Calculated properties

AlScO₃ [#156], free-standing 2D crystal, 1-layer slab; LDA (remark: doubtful); EA: 6.93 eV
Y2ScAlN4 [R3m], C substituting for N (next to 3 Al and 3 Y), 1 in 16; r2SCAN; cell spin magnetic moment: 1 Bohr magnetons; maximum site-projected spin moment: 0.309 Bohr magnetons
β-gallium nitride, (110) facet, 7.9 Å slab; LDA; ⟨dNN⟩: 1.884 angstrom; film thickness (nucleus to nucleus): 6.354 angstrom; separation of the closest pair of atoms: 1.826 angstrom
Pb₂P₂S₇ [#5], (001) facet, 7.3 Å slab; HSE06@PBE; EA: 3.46 eV